Simulation summary

When orthorhombic TiVMn (Imma) is calculated with DFT (r2SCAN), the ρ is 5.92 g/cc, the cohesion energy is 4.33 eV per atom and the N(EF) is 0.413 per eV per atom.

When monoclinic ZrTi2Cl6 (C2/m) is calculated with r2SCAN+U+rVV10, the magnetic moment per atom is 0.0 μB/atom.